Computed values

Br4HgZr2 (C2/m, No. 12)
functional: r2SCAN+rVV10 shifted to the HSE06 gap
calculated onset above band gap: 0.10 eV
direct absorption at 589 nm: 8.9 per μm

Bi2CeK3Se6 (C2/m, No. 12)
functional: r2SCAN+rVV10 shifted to the HSE06 gap
calculated onset above band gap: 1.63 eV
onset of direct absorption at 10 per μm: 4.53 eV
direct absorption at 589 nm: 0.00 per μm
efficiency of an ideal solar cell 0.5 μm thick by direct absorption: 1.2 %

F8HgKNa2 (P2/m, No. 10)
functional: r2SCAN shifted to the HSE06 gap
calculated onset above band gap: 0.01 eV
onset of direct absorption at 10 per μm: 2.68 eV
direct absorption at 589 nm: 0.00 per μm
efficiency of an ideal solar cell 0.5 μm thick by direct absorption: 4.2 %

AgCs3Se (P21/m, No. 11)
functional: r2SCAN+rVV10 shifted to the HSE06 gap
calculated onset above band gap: 0.19 eV
direct absorption at 589 nm: 7.1 per μm

AcCeO8Pa2 (I-4m2, No. 119)
functional: r2SCAN shifted to the HSE06 gap
calculated onset above band gap: 0.02 eV
onset of direct absorption at 10 per μm: 1.80 eV
direct absorption at 589 nm: 19 per μm
efficiency of an ideal solar cell 0.5 μm thick by direct absorption: 24.5 %

Cl7TeTi3 (P3m1, No. 156)
functional: r2SCAN+U+rVV10 shifted to the HSE06 gap
calculated onset above band gap: 0.10 eV
onset of direct absorption at 10 per μm: 2.46 eV
direct absorption at 589 nm: 0.00 per μm
efficiency of an ideal solar cell 0.5 μm thick by direct absorption: 14.4 %

TlLaSnBr6 (P-31c)
functional: r2SCAN shifted to the HSE06 gap + spin-orbit coupling
calculated onset above band gap: 0.19 eV
efficiency of an ideal solar cell 0.5 μm thick by direct absorption: 0.2 %

NiOSSn (P-1, No. 2)
functional: r2SCAN shifted to the HSE06 gap
calculated onset above band gap: 0.44 eV
onset of direct absorption at 10 per μm: 2.17 eV
direct absorption at 589 nm: 3.7 per μm
efficiency of an ideal solar cell 0.5 μm thick by direct absorption: 16.5 %